Computed values

At the r2SCAN meta-GGA level, CoSr2B2O6 (C2/m) shows a largest atomic spin magnetic moment of 2.705 μB.